Calculated properties

formula  space group  case  expt.  functional  remark  result
CdO  -  (10-10) film, about 12 Å thick, with Mg for the outermost Cd  -  HSE06@PBE  -  theoretical smallest direct gap 1.575 eV
SrCaPBr  P4/mmm  -  -  HSE06  -  theoretical smallest direct gap 0.528 eV
La3In4I  I4/mcm  -  -  PBEsol  -  density of states within about 0.4 eV of the Fermi level 0.499 states/eV per atom
4H diamond (C)  -  (0001) slab, 4.1-Å-thick slab passivated with hydrogen  bulk C (diamond, Fd-3m): smallest direct gap 7.2 eV (298 K)  PBEsol+D3(BJ)  doubtful  theoretical smallest direct gap 4.458 eV
PdCd3  Pm-3m  point defect Co_{Pd}, site fraction 1/8  -  PBEsol  -  density of states within about 0.4 eV of the Fermi level 0.397 states/eV per atom; spin polarisation near the Fermi level -12.28 %
Bi2Sb4Te9  C2/m  sheet, 1 layer  -  PBE+D3(BJ)  -  electron affinity 4.22 eV
In3Ga2AlAs3N3  P3m1  -  -  PBEsol  -  density 5.737 g/cm³; mean distance to the nearest neighbour 2.158 Å; lattice constant a 3.720 Å; lattice constant c 37.55 Å; mean distance from As to its 4 nearest neighbours 2.460 Å; mean distance from N to its 4 nearest neighbours 2.169 Å
NiAs-type CrTe  P63/mmc  (11-20) surface, 4.1 Å film  -  WC  -  work function 4.36 eV